First-principles data

## Si–O bond cleavage in Si(OH)F₂-OH by H2O in the aqueous phase, 3 further explicit waters, in pure water, associative path
ωB97M-V/SMD//B3LYP-D4 results
remark: this method missed its lab check
E_el(INT1, adduct) − E_el(separated reactants): -36.3 kJ/mol
electronic energy of TS2 (H transfer) relative to the separated reactants: -26.4 kJ/mol
ΔE_el(separated reactants → adduct IM2): -36.6 kJ/mol
electronic energy of the hydrogen-transfer transition state (TS3) referenced to the infinitely separated reactants: -26.0 kJ/mol
third-intermediate (adduct) electronic energy relative to the reactants at infinite separation: -36.3 kJ/mol

## aqueous cleavage of the Si-O bond of Si(OSiH3)2(CH3)-OSiH3 (a cluster model of a low-k organosilicate) by water (helped by F⁻), 3 further explicit waters, etchant at 1 mol/L, associative path
ωB97M-V/SMD//B3LYP-D4 results
remark: this method missed its lab check
E_el(INT1, adduct) − E_el(separated reactants): -8.6 kJ/mol
electronic energy change from the isolated reactants to transition state 2 (2 transfers of hydrogen): 22.1 kJ/mol
ΔE_el(separated reactants → adduct IM2): 3.0 kJ/mol
ΔE_el(TS3, Si–O cleavage + H transfer) vs. separated reactants: 7.1 kJ/mol